DFT results

pristine Ru(0001) compared with an amorphous Si<sub>3</sub>N<sub>4</sub> surface carrying 4.3 NH<sub>2</sub> and 4.3 NH groups per nm², initial uptake of bis(ethylcyclopentadienyl)ruthenium after the inhibitor trimethylamine (100 Pa; a layer with a one-molecule gap in each cell wherever it stays), precursor at 10 Pa by transition-state theory on optB88-vdW//r2SCAN+rVV10 (no better than guessing on published processes) (remark: r2SCAN+rVV10 missed its lab check on sticking probabilities; first steps on ideal surfaces, not a film's selectivity; one patch of a glass that a learned potential made; the slab has a lower form; this approach missed its lab check on selectivity; uptake on Ru(0001) may be too high; uptake on Si3N4 is rough) -> log10 of the relative uptake rate on Ru(0001) versus Si<sub>3</sub>N<sub>4</sub> at 150 °C 20.4, log10 of the relative uptake rate on Ru(0001) versus Si<sub>3</sub>N<sub>4</sub> at 250 °C 17.5, log10 of the relative uptake rate on Ru(0001) versus Si<sub>3</sub>N<sub>4</sub> at 350 °C 15.3